First-principles data

When Sr2FeUO6 (space group P21/c) is calculated with r2SCAN+U, the bulk modulus B is 148 GPa.
We ran r2SCAN+rVV10 on BaSn3O4 (21-30) (space group P-62c) and found that its surface energy is 0.60 J m-2.